Q: What does r²SCAN give for the (10-1) surface of K3NdV2O8 [P21/m] (ending in KO3 over KV, from the bulk band edges) (remark: 4f levels left out)?
A: The VBM depth below vacuum is 5.87 eV.

Q: What does r²SCAN give for the (011) facet of MgAu$_{2}$F$_{8}$ [P2$_{1}$/c, no. 14] (outermost layer F, subsurface F, Au, F and F, from the bulk band edges)?
A: The VBM depth below vacuum is 9.74 eV.

Q: What does r²SCAN give for the (21$\bar{3}$4) facet of Gd$_{6}$MoO$_{12}$ [R$\bar{3}$, no. 148] (outermost layer GdO$_{2}$, subsurface Gd$_{4}$MoO$_{8}$, from the bulk band edges)?
A: The VBM depth below vacuum is 5.33 eV.

Q: What does r2SCAN+U give for the (210) facet of CrTiMoO$_{6}$ [P4$_{2}$nm, no. 102] (outermost layer 3 O, subsurface 3 O, CrTiMo and 3 O, from the bulk band edges)?
A: The VBM depth below vacuum is 6.64 eV.

Q: What does r²SCAN give for the (001) facet of BeCdGe$_{2}$P$_{4}$ [I$\bar{4}$, no. 82] (outermost layer a half-occupied layer of CdGe, subsurface 2 P, from the bulk band edges)?
A: The VBM depth below vacuum is 4.57 eV.

Task: estimate the HSE06 result for the (100) facet of Ba$_{7}$SrTi$_{8}$O$_{24}$ [I4mm, no. 107] (outermost layer Ba$_{7}$SrO$_{8}$, subsurface Ti$_{8}$O$_{16}$, from the bulk band edges).
Answer: VBM depth below vacuum 3.70 eV

Task: estimate the HSE06 result for the (011) facet of SrS$_{3}$ [Aea2, no. 41] (outermost layer Sr, subsurface 2 S, from the bulk band edges).
Answer: VBM depth below vacuum 4.69 eV

Task: estimate the r²SCAN result for the (001) facet of Ag$_{2}$HgGeS$_{4}$ [I$\bar{4}$2m, no. 121] (outermost layer a half-occupied layer of Ag, subsurface 2 S, from the bulk band edges).
Answer: VBM depth below vacuum 5.26 eV

Q: What does r²SCAN give for the (100) facet of RuIn$_{3}$ [P4$_{2}$/mnm, no. 136] (outermost layer a half-occupied layer of In, subsurface RuIn$_{2}$, from the bulk band edges)?
A: The VBM depth below vacuum is 4.17 eV.

Q: What does HSE06 give for the (110) facet of CuN$_{3}$ [I4$_{1}$/amd, no. 141] (outermost layer N, subsurface CuN, from the bulk band edges)?
A: The VBM depth below vacuum is 5.35 eV.

Q: What does r²SCAN give for the (001) facet of orthorhombic Gd$_{2}$TiO$_{5}$ (outermost layer O, subsurface Gd, from the bulk band edges)?
A: The VBM depth below vacuum is 5.61 eV.

Task: estimate the r2SCAN+U result for the (10$\bar{1}$0) facet of MgZnCoF$_{6}$ [P$\bar{3}$1c, no. 163] (outermost layer ZnF$_{2}$ (out of ZnCoF$_{4}$), subsurface CoF$_{2}$ (out of ZnCoF$_{4}$) and Mg$_{2}$F$_{4}$, from the bulk band edges).
Answer: VBM depth below vacuum 6.78 eV

Q: What does HSE06 give for the (001) facet of Ba$_{5}$SiO$_{4}$Br$_{6}$ [C2/c, no. 15] (outermost layer a half-occupied layer of Br, subsurface Ba, from the bulk band edges)?
A: The VBM depth below vacuum is 6.25 eV.

Task: estimate the r²SCAN result for the (10$\bar{2}$) facet of CsLa(SO$_{4}$)$_{2}$ [P2$_{1}$/c, no. 14] (outermost layer O, subsurface O, O and SO, from the bulk band edges).
Answer: VBM depth below vacuum 7.79 eV

Task: estimate the HSE06 result for the (0001) surface of LaInTeO6 [P-31c] (ending in half a plane of La over 3 O, from the bulk band edges).
Answer: VBM depth below vacuum 6.07 eV

Task: estimate the HSE06 result for the (01$\bar{1}$2) facet of Ba$_{2}$CaC$_{6}$O$_{6}$N$_{6}$ [R$\bar{3}$, no. 148] (outermost layer O (out of BaO), subsurface Ba (out of BaO) and C, from the bulk band edges).
Answer: VBM depth below vacuum 7.17 eV

Task: estimate the r²SCAN result for the (100) facet of Sm$_{2}$OS$_{2}$ [P2$_{1}$/c, no. 14] (outermost layer S, subsurface Sm, from the bulk band edges) (remark: 4f levels left out).
Answer: VBM depth below vacuum 5.16 eV

Q: What does HSE06 give for the (11$\bar{1}$) facet of CsHg$_{5}$Cl$_{11}$ [C2/m, no. 12] (outermost layer a half-occupied layer of CsCl$_{2}$, subsurface Cl, from the bulk band edges)?
A: The VBM depth below vacuum is 7.53 eV.

Q: What does r²SCAN give for the (10-1) surface of YTa3N6 [P21/m] (ending in N over Ta, from the bulk band edges)?
A: The VBM depth below vacuum is 5.15 eV.

Task: estimate the r²SCAN result for the (311) facet of spinel ZnAl$_{2}$S$_{4}$ (outermost layer a half-occupied layer of Al, subsurface 3 S, from the bulk band edges).
Answer: VBM depth below vacuum 6.84 eV

Q: What does r²SCAN give for the (11-20) surface of Ba2Zn2O2TeSe [P3m1] (ending in Ba2Zn2O2TeSe over Ba2Zn2O2TeSe, from the bulk band edges)?
A: The VBM depth below vacuum is 3.86 eV.

Q: What does HSE06 give for the (10$\bar{1}$) facet of Ba$_{2}$CaSnS$_{4}$ [P2/m, no. 10] (outermost layer BaCaS$_{2}$, subsurface S, from the bulk band edges)?
A: The VBM depth below vacuum is 3.76 eV.

Task: estimate the r²SCAN result for the (001) facet of LiSrBS$_{3}$ [Pnma, no. 62] (outermost layer 3 S, subsurface SrB, from the bulk band edges).
Answer: VBM depth below vacuum 6.11 eV

Task: estimate the r2SCAN+rVV10 result for the (110) surface of FeC6H2O4N2·2H2O [P-1] (ending in 2 H over O and FeC6H2O4N2, from the bulk band edges).
Answer: VBM depth below vacuum 3.75 eV